## monoclinic HfO2 [P21/c], vacancy on O's site, fourfold O site, neutral, 1e20 defects/cm³, averaged over directions
HSE06 (partly with r²SCAN force constants) + T-matrix and Boltzmann transport results
remark: the same calculation in r2SCAN missed its lab check; the host's anharmonic force constants fit less well than usual; a lower structure may have been missed; this charge state may not be the stable one
reduction of the lattice thermal conductivity at 300 K: 5.6 %
added thermal resistivity at 300 K: 4.5 m K/kW

## gaseous AlF(NH2)2, name: diamidofluoroaluminium
ωB97M-V//ωB97X-D3(BJ) results
remark: not checked against measurements
adiabatic ionization energy: 9.55 eV

## Cu2O(100) surface bearing 5.6 bridging OH groups per nm², representing the native oxide of copper, reaction OH* + EtOH → OEt* + H2O (EtOH = ethanol), in-plane cell area 1.43 nm², pressure of the gas 10 Pa
transition-state theory on r²SCAN+rVV10 results
remark: this method missed its lab check on sticking probabilities; a lower path may exist
Arrhenius activation energy of the reaction from the adsorbed state (250 °C): 0.70 eV
log10 of the prefactor of the reaction from the adsorbed state in s⁻¹ (250 °C): 12.1
log10 of the rate constant of the reaction from the adsorbed state in s⁻¹ (250 °C): 5.4
log10 of the reverse rate constant in s⁻¹ (250 °C): 6.0
log10 of the reaction probability per collision (250 °C): -4.7

## interstitial hydrogen just below the rhodium (111) surface, H coverage 10.6 atoms/nm² (6 per cell), most weakly bound atom at its most stable subsurface site within 2.15 Å of the surface, the rest staying adsorbed
rev-vdW-DF2 results
largest displacement of a host atom (in the cell, from all its H atoms together): 0.10 Å
strain energy of the host lattice (in the cell, from all its H atoms together): 0.20 eV

## AlH(CH3)2 + AlI3 → AlH(CH3)I + Al(CH3)I2 (gas-phase ligand exchange)
ωB97X-D3(BJ) results
Al-I distance (new bond in the first product): 2.46 Å
Al-I Mayer bond order (new bond in the first product): 1.16
Hirshfeld charge on the Al in the first product: 0.49 e
Al-C distance (new bond in the second product): 1.93 Å
Al-C Mayer bond order (new bond in the second product): 1.14
Hirshfeld charge on the Al in the second product: 0.44 e

## bimolecular gas-phase abstraction step SiH3 + MoO2F2 → SiH3F + MoO2F
transition-state theory with Eckart tunneling on PBE0-D3(BJ)//ωB97X-D3(BJ) results
remark: not checked against measurements; a far lower saddle may exist; overstated, as the saddle lies below the reactants
log10 of the rate constant in cm³ molecule⁻¹ s⁻¹ (100 °C, high-pressure limit): -12.5
log10 of the rate constant in cm³ molecule⁻¹ s⁻¹ (200 °C, high-pressure limit): -12.7
log10 of the rate constant in cm³ molecule⁻¹ s⁻¹ (300 °C, high-pressure limit): -12.8
log10 of the rate constant in cm³ molecule⁻¹ s⁻¹ (400 °C, high-pressure limit): -12.9

## BNB/Ru(0001)
RPBE//rev-vdW-DF2 results
remark: the same calculation in rev-vdW-DF2 missed its lab check
formation energy (against BH3(g), NH3(g) and H2(g)): -2.07 eV

## h-boron nitride, Na dopant on a B site
r²SCAN+rVV10 results
Bader charge of the Na atom (defect charge 0): 0.85 e
Bader charge of the Na atom (defect charge -1): 0.85 e
Bader charge of the Na atom (defect charge -2): 0.85 e

## SiO2 film on Si3N4, N atom (bonded to 3 Si at 1.70 to 1.79 Å; 3.3 Å from the defect's centre; 3.7 Å into the amorphous Si3N4 from the interface) at an N vacancy (charge 0; spin moment 1 μB; 5.8 Å into the amorphous Si3N4 from the interface) in a stack
PBEsol ΔSCF on HSE06 geometries results
remark: atoms' shifts narrowly missed their lab check; one small model of the interface; the mean of any spin-split line; atoms move off their sites
core-level N 1s binding-energy shift (relative to the mean line inside the amorphous Si3N4 without the defect): -0.29 eV

## cubic Nb (niobium) [#229], C in an interstitial position, p(CH4) = p(H2) = 1 bar, assuming no compound formation
r²SCAN+rVV10 on rescaled r²SCAN geometries results
remark: the same calculation in r2SCAN missed its lab check on heats of solution; beyond the dilute limit, so only a formal value
log10 of the solubility in C atoms per host atom (100 °C): 8.9
log10 of the solubility in C atoms per host atom (400 °C): 7.5
log10 of the solubility in C atoms per host atom (800 °C): 7.1

## Y-doped wurtzite Al0.75Sc0.25N with Y on 16.7% of cation sites, (0001) film, biaxial strain ε = -2%, one quasi-random cation arrangement in an Al28Sc12Y8N48 cell
DFT (PBEsol) results
remark: not checked against measurements
longitudinal sound speed along c at open circuit: 7.96 km/s

## subsurface interstitial F under the W(110) surface, 1.8 F atoms/nm², most stable site up to 2.15 Å deep
rev-vdW-DF2 results
remark: this method missed its lab check on pure metals
absorption energy (F taken from gaseous HF minus ½ H2, negative if exothermic): 4.58 eV
energy relative to F on the surface: 5.81 eV

## a-InGaZnO (In:Ga:Zn = 4:2:3), 12 O atoms (those within 4 Å of the defect) at an O vacancy holding one H (charge +1; as H on metal; the missing O was bonded to 3 In and 1 Zn; nearest metals In at 1.9 Å, Zn at 2.0 Å, In at 2.5 Å, In at 3.1 Å and Zn at 3.5 Å)
r2SCAN meta-GGA results
remark: not checked against measurements; a learned potential made the glass; without the cell's charged background, about 0.2 eV higher per unit of positive charge
mean initial-state O 1s binding-energy shift (relative to the same atoms without the defect): 0.08 eV

## gas-phase dissociative ionization e⁻ + MoCpCl → MoCp + Cl⁺ + 2 e⁻
r²SCAN-D4//ωB97X-D3(BJ) results
remark: not checked against measurements
thermochemical threshold energy at 0 K: 18.30 eV

## aqueous Si–O bond cleavage by H2O, assisted by H2SO4, in the low-k organosilicate model cluster Si(CH3)3-OSiH3, microsolvated by 3 additional H2O, c(preassociated etchant) = 1 mol/L, associative path
ωB97M-V/C-PCM//B3LYP-D4 results
remark: this method missed its lab check
Gibbs energy barrier at 25 °C (largest rise from the reactants or any minimum reached first): 86.2 kJ/mol
log10 of the Eyring rate per bond in s⁻¹ (25 °C, 1 mol/L of preassociated etchant): -2.3

## H-transfer step from adsorbed CH3N(CH)CH2 to the Ir(111) surface, CH3N(CH)CH2* → CH3N(C)CH2* + H*
r²SCAN+rVV10//rev-vdW-DF2 results
remark: the same calculation in rev-vdW-DF2 missed its lab check
activation barrier from the adsorbed reactant: 0.65 eV

## melt-quenched amorphous InGaZnO4 (quench rate 270 K/ps), Zn atom (neighbours O at 1.94, 1.97, 1.99 and 2.04 Å; nearest metal Ga at 2.80 Å; 5.52 Å from the defect) at an O vacancy holding one H (charge 0; as H on metal; the missing O was bonded to 1 In, 1 Ga and 2 Zn; nearest metals Ga at 1.9 Å, Zn at 2.4 Å, Zn at 2.5 Å, In at 2.9 Å and Ga at 3.4 Å)
LAK on r²SCAN geometries results
remark: not checked against measurements; a learned potential made the glass; the isotropic part lacks core polarization; this form is never the stable one in HSE06
isotropic ⁶⁷Zn hyperfine coupling: -9.7 MHz
principal ⁶⁷Zn hyperfine value (smallest in size): -5.2 MHz
principal ⁶⁷Zn hyperfine value (middle in size): -11.5 MHz
principal ⁶⁷Zn hyperfine value (largest in size): -12.4 MHz

## tetragonal ZrSiO4 (zirconium silicate) [#141], vacant O site, charge -1, spin 1/2, about Cs symmetry, nucleus: Zr with 7 O at 2.21 to 2.37 Å, with the most spin
PBEsol on HSE06 geometries results
remark: hardly checked against measurements for such a metal; much of the isotropic part may be the PAW potential's error; the isotropic part is numerically unsure by about 3 MHz; the orbital term is left out, and may be large; the isotropic part lacks core polarization
isotropic ⁹¹Zr hyperfine coupling a: 65.1 MHz

## zinc-blende AlAs [F-43m], O on As's site, charge +1, atom: Al with 1 O at 1.93 Å and 3 As at 2.45 to 2.52 Å, 1.9 Å from the defect
PBEsol ΔSCF on r²SCAN geometries results
remark: such values missed their lab check, which had only other elements
core-level Al 2p binding-energy shift (relative to the perfect crystal): 1.10 eV

## amorphous In-Zn oxide (In:Zn = 1:3), In atom (with a share of the trapped electrons; neighbours O at 2.12, 2.24, 2.31, 2.33 and 2.33 Å; nearest metal Zn at 2.84 Å; 2.01 Å from the defect) at an O vacancy (charge 0; the missing O was bonded to 3 In and 1 Zn; nearest metals In at 2.0 Å, In at 2.0 Å, In at 2.7 Å, Zn at 2.7 Å and Zn at 2.9 Å)
HSE06 ΔSCF on r²SCAN geometries results
remark: not checked against measurements; a learned potential made the glass; it may ionize in a larger cell
core-level In 3d binding-energy shift (relative to its element's mean in the defect-free film): -0.57 eV

## reaction Mo(C6H6)* + O* → Mo* + cyclo[CH(O)CHCHCHCHCH]* on Mo(111)
r²SCAN+rVV10//rev-vdW-DF2 results
remark: the same calculation in rev-vdW-DF2 missed its lab check; the saddle is only one stage's, and another may be higher; DFT didn't follow the whole path
activation barrier from the separately adsorbed reactants: 1.87 eV

## gas-phase dissociative electron attachment e⁻ + In(OMe)2 → In(OMe)⁻ + OCH3
B2GP-PLYP-D3(BJ)//ωB97X-D3(BJ) results
remark: not checked against measurements
thermochemical threshold energy at 0 K: 1.00 eV

## orthorhombic PbHgNa2 [#63], structure relaxed with r2SCAN, axes chosen so that a > b > c
DFT (PBEsol) results
mean Fermi velocity: 5.76 ×10⁵ m/s

## anatase TiO2 with 2 Sc for Ti and 1 O vacancy in 8 formula units, lowest arrangement found, stress-free, space group P1
HSE06 on r²SCAN+rVV10 geometries results
remark: not checked against measurements; the anatase cell is probably only metastable; the anatase cell is partly reconstructed
calculated band gap: 4.56 eV

## layered hexagonal (held flat) Ga0.75Sc0.25N with La on 2.08% of the cation sites, stress-free, one quasi-random Ga35Sc12LaN48 cell
r²SCAN+rVV10 results
remark: not checked against measurements
energy relative to the wurtzite phase: 270.7 meV per formula unit

## amorphous SiO2 surface with an OH density of 4.1 nm⁻², reaction [C7H17NO2Si]H* + MoCl5 → [C7H17NO2Si]MoCl4* + HCl at a full inhibitor layer of (3-aminopropyl)triethoxysilane (bound by APTES + H* → SiC7H18NO2* + C2H6O; 1.4 per nm²), lateral cell area: 1.45 nm²
optB88-vdW//r²SCAN+rVV10 results
remark: not checked against measurements; an unconfirmed saddle; one patch of a glass that a learned potential made; the slab has a lower form
transition-state energy (relative to the separated reactants): -0.29 eV
activation barrier (from the adsorbed state): 0.58 eV

## the aqueous equilibrium [Ga(HO2)2(H2O)4]⁺ + HO2⁻ ⇌ [Ga(HO2)3(H2O)2] + 2 H2O, ligand, in any protonation state: peroxide
r²SCAN-D4/SMD//B3LYP-D4 with 12 explicit outer waters results
remark: the same calculation in ωB97M-V/SMD missed its lab check; the method's mean absolute error on like measurements is 1.9 log units
log10 of the binding constant at 25 °C: 0.8

## potassium–manganese neutral-atom pair in isolation, lowest state found, referenced to the free atoms
scalar-relativistic Hartree-Fock results
remark: not checked against measurements
interaction energy (0.5 Å apart): 934.3 eV
interaction energy (0.6 Å apart): 541.5 eV
interaction energy (0.7 Å apart): 303.9 eV
interaction energy (0.8 Å apart): 181.0 eV
interaction energy (0.9 Å apart): 118.8 eV
interaction energy (1 Å apart): 80.96 eV

## orthorhombic NiNbAs [#62], relaxed using the r2SCAN functional, b the shortest axis and c the longest
LAK results
mean Fermi velocity: 4.39 ×10⁵ m/s

## the gas-phase dissociative electron attachment e⁻ + RuCpH → RuCp⁻ + H
B2GP-PLYP-D3(BJ)//ωB97X-D3(BJ) results
remark: not checked against measurements; a ground state's spin is unsure
thermochemical threshold energy at 0 K: 2.78 eV

## amorphous-phase TiO2, reaction Ti-O + NH3 → Ti-NH2 + H-O of one molecule with one Ti-O bond, attack at the Ti of one TiO6 unit, 2.02 Å bond taken as typical, leaving O shared by 3 Ti at 109° and 129° to this bond
r²SCAN+rVV10 results
remark: a learned potential made the glass; other bonds change too; the attacked bond doesn't fully break
zero-point correction to the reaction energy (from the free gas and the empty glass): 0.14 eV

## monoclinic gallium(III) oxide, O site, CN = 3, incl. 2 Ga_oct
HSE06 hybrid DFT results
on-site force constant of O (softest direction): 6.4 eV/Å²
on-site force constant of O (intermediate direction): 15.1 eV/Å²
on-site force constant of O (stiffest direction): 26.9 eV/Å²